Formula; Space group; Method; Remark; E_form [eV atom⁻¹]; observed
tetragonal Zn₃STe₂; I4/mmm; PET-MAD-S 1.6 (machine-learned potential); -; -0.37; -
tetragonal GeScSbTe₄; I-4m2; LDA; -; -0.39; -
sphalerite (zinc sulfide); -; PW91; doubtful: it includes the strain energy of another functional's geometry; -0.85; formation enthalpy -202.9 kJ/mol (sphalerite, 298 K)
tetragonal LaMgBiSb; P4/nmm; PBE; -; -0.71; -